At the optPBE-vdW level, Cs₄Pd₂Te₃Se [Cmc2₁] (ordered Cm structure with 50% unlike-atom pairs) shows a harmonic average of the effective mass of holes over crystal directions of 1.949 m_e. At the PBEsol level, ScOI [Pmmn] shows a harmonic average of the effective mass of holes over crystal directions of 0.899 m_e. According to PBEsol, BaMoS₄ [I4₁/a] has a harmonic average of the effective mass of holes over crystal directions of 1.077 m_e. At the PBEsol level, FrAgCu₂S₂ [C2/c] (P1̄ site ordering) shows a harmonic average of the effective mass of holes over crystal directions of 0.640 m_e, a highest Γ-point phonon frequency of the simulation cell of 427.6 cm^-1 and an E − E(C2/m order, 67% unlike pairs) of 1.681 meV per atom. At the r2SCAN level, HfSn₃S₇Se [R3m] (-0.8% isotropic strain within the (0001) plane) shows a harmonic average of the effective mass of holes over crystal directions of 0.966 m_e, a strain energy of 1.065 meV per atom and a half-trace of the in-plane stress tensor (compression negative) of -0.821 GPa. At the r2SCAN level, PbCdSn2SeS3 [Cm] shows a harmonic average of the effective mass of holes over crystal directions of 0.214 m_e. According to AM05, BeCd₃S₄ [I4̄2m] (ε_[110] = +1%, uniaxial) has a harmonic average of the effective mass of holes over crystal directions of 0.399 m_e. According to LDA, lutetium fluoride (LuF₃) [P6₃/mmc] (remark: doubtful) has a harmonic average of the effective mass of holes over crystal directions of 2.333 m_e.